gas-phase reaction Si5H12 + HF → Si(SiH3)3F + SiH4 | CCSD(T)//PBE0-D3(BJ) (remark: not checked against measurements) | reaction enthalpy at 298 K -83.2 kJ/mol